the step in which adsorbed MoO(CH3)Cl3 and adsorbed H react to give adsorbed MoOCl3 and adsorbed CH4 on Mo(111) was studied in RPBE//rev-vdW-DF2 (remark: only an estimate, as no saddle converged; a reactant or product has no intact minimum; further bonds break past the saddle), where its activation energy E_a (reference: reactants adsorbed separately) equals 0.53 eV.
the reaction cyclo[C(CH3)(SiI)CHCHCHCH]* → (MeCp)* + SiI* on Si-terminated PtSi(011) (axes b < a < c) was studied in harmonic transition-state theory on RPBE//rev-vdW-DF2 (remark: the saddle is mainly another motion than the bond's breaking; further bonds break past the saddle), where its 200 °C forward rate constant, log10(k/s⁻¹) equals 5.3, its 300 °C forward rate constant, log10(k/s⁻¹) equals 6.7, its 400 °C forward rate constant, log10(k/s⁻¹) equals 7.7 and its log10 k_b (s⁻¹ per site, unit coverages) at 300 °C equals 2.9.
Within r2SCAN+rVV10//rev-vdW-DF2, the hydrogen-transfer step H2O* + Me-amd* → OH* + HMe-amd* over Ru(10-11) (HMe-amd: N,N'-dimethylacetamidine, Me-amd: N,N'-dimethylacetamidinate) (remark: not checked against measurements) is found to have a reaction energy E_rxn, non-interacting separate adsorbates of -0.41 eV.
Within HSE06 on r2SCAN+rVV10 geometries, Sn-doped orthorhombic Pbcn ZrO2 with 18.8% of cation sites doped (cell and ions relaxed to zero stress, single Zr26Sn6O64 SQS cell) (remark: not checked against measurements) is found to have a calculated energy band gap (counting any defect levels) of 5.60 eV.
Within DFT (r2SCAN), Al-site Ti (TiAl) in monoclinic Al7BN8 (space group #8) (atomically ordered alloy, substitution at the 4b Wyckoff site, 4 neighbouring N atoms, average site–N distance 1.90 Å) (remark: may be far off, from a poor partition) is found to have a Bader charge of the Ti atom in charge state +1 of 2.04 e, a Bader charge of the Ti atom in charge state 0 of 1.77 e and a Bader charge of the Ti atom in charge state -2 of 1.12 e.
Within PBEsol+SOC + Landauer transport, the W-terminated WC-type WC(0001) / fcc Rh(111) junction (written bottom/top, 13:16 surface unit cells matched, mismatch strain up to 1.2%, each crystal twisted by 14° from the previous one (close-packed rows)) (remark: the same calculation in r2SCAN missed its lab check on sharp joins of pure metals; an idealized interface; a lower structure may exist) is found to have a RA product of 5.05 fΩ m², a ⟨R⟩ for electrons incident from the bottom WC of 39.1 %, a mean electron reflection probability for incidence from the upper Rh of 94.0 % and a Landauer conductance per unit area of 0.1317 ×10¹⁵ S/m².
Within ωB97M-V//ωB97X-D3(BJ), the unimolecular decomposition ZrF3(NH2)⁻ → NH2 + ZrF3⁻ in vacuum (remark: not checked against measurements) is found to have a dissociation energy at 0 K of 3.57 eV.
CH3NCHC(CH2)O adsorbed on Ni-terminated δ-Ni2Si(100) (axes b < a < c) was studied in r2SCAN+rVV10//rev-vdW-DF2 (remark: the same calculation in rev-vdW-DF2 missed its lab check), where its E_form using CH4, H2O, NH3 and H2 gases as references equals 4.13 eV.
Within LAK on r2SCAN geometries, an O atom (bonded to 2 In, 1 Ga and 1 Zn; to 1 In, 1 Ga and 1 Zn without the defect; 3.80 Å from the defect) at interstitial H (charge -1; as H on metal; nearest metals Zn at 1.6 Å, Zn at 1.8 Å, In at 2.7 Å, Zn at 3.2 Å and Zn at 3.6 Å) in non-crystalline InGaZnO4 formed by cooling at 270 kelvin per picosecond (remark: such values missed their lab check; a learned potential made the glass; the structure isn't a minimum in HSE06; usually not the lowest form at this charge) is found to have a ¹⁷O C_Q of 3.01 MHz.
Within DFT (r2SCAN), Si3Ge:Ga (P-4m2, [Ga] = 7.5×10²⁰ cm⁻³, 2.08% of Si sites) (ordered alloy, periodic array of neutral dopants, site beside 2 Si and 2 Ge, at the undoped r2SCAN lattice, site symmetry mm2, no spin-orbit coupling) (remark: the same calculation in HSE06 missed its lab check; another form is close in energy, and other methods may prefer it) is found to have an optical (conductivity) effective mass of holes in the c direction (undoped host, RBA, same carrier density) of 0.343 m0 and a rigid-band basal-plane (⊥ c) hole optical mass of the dopant-free host at the same carrier concentration of 0.344 m0.
An O atom (bonded to 3 Ga; 3.52 Å from the defect) at an O vacancy (charge +2; the missing O was bonded to 2 Ga; nearest metals Ga at 2.4 Å, Ga at 2.7 Å, Ga at 3.0 Å, Ga at 3.3 Å and Ga at 3.5 Å) in Ga2O3 in the amorphous state was studied in DFT (r2SCAN) (remark: not checked against measurements; a learned potential made the glass; without the cell's charged background, about 0.2 eV higher per unit of positive charge; with the core hole its sign may differ), where its O 1s binding energy shift without final-state effects, relative to the O average in the defect-free film equals 0.54 eV and its initial-state ΔBE(O 1s) vs. the same atom without the defect equals 0.05 eV.
Within DFT (r2SCAN), a Zn atom (bonded to 3 O at 1.84 to 1.92 Å) in amorphous Ga-Zn oxide (Ga:Zn = 1:5) (defect-free, quenched sample 2) (remark: such values missed their lab check; a learned potential made the glass) is found to have a ⁶⁷Zn C_Q of 51.9 MHz and an asymmetry parameter of the nuclear quadrupole interaction of 0.22.
the gas-phase reaction GeH2(NH3) → GeH2 + NH3 was studied in a collision-limit estimate on PBE0-D3(BJ) (remark: not checked against measurements), where its upper limit of log10 k∞ (k∞ in s⁻¹) at 200 °C equals 5.8, its upper limit of log10 k∞ (k∞ in s⁻¹) at 300 °C equals 7.6 and its upper limit of log10 k∞ (k∞ in s⁻¹) at 400 °C equals 8.9.
Within B3LYP-D4/C-PCM with 12 explicit outer waters, [Ga(C3H4N2)2(H2O)4]³⁺ in aqueous solution (octahedral, singlet, ligand bound by 2 ring N, protonated at ring N ×2; ligand, in any protonation state: imidazole) is found to have an avg. d(Ga–N_ring) of 2.026 Å, an average Ga–OH₂ bond length of 2.022 Å, a number of hydrogen bonds donated to outer-sphere water molecules of 9 and a number of hydrogen bonds donated to the solute by outer-shell water molecules of 0.00.
Within DFT (PBEsol), Si vacancy in TiSi2 (space group Cmcm) (remark: the same calculation in r2SCAN missed its lab check on diffusion in compounds) is found to have an effective E_f of the defect in stoichiometric material at 300 °C of 1.04 eV.
Within transition-state theory on HSE06-D3(BJ)//r2SCAN+rVV10, the reaction OH* + CF3C2H4SH → C3H4F3S* + H2O on amorphous HfO2 with 6.7 OH per nm² (1.19 nm² cell, gas at 10 Pa) (remark: r2SCAN+rVV10 missed its lab check on sticking probabilities; one patch of a glass that a learned potential made; the product can fall back, so it assumes a further step that takes 1 s; with estimated vibrations) is found to have a log10(r_net / s⁻¹) per site at 150 °C, competing reactions neglected of -3.1, a log10(r_net / s⁻¹) per site at 250 °C, competing reactions neglected of -2.5, a log10(r_net / s⁻¹) per site at 350 °C, competing reactions neglected of -1.7 and a log10(r_net / s⁻¹) per site at 450 °C, competing reactions neglected of -1.1.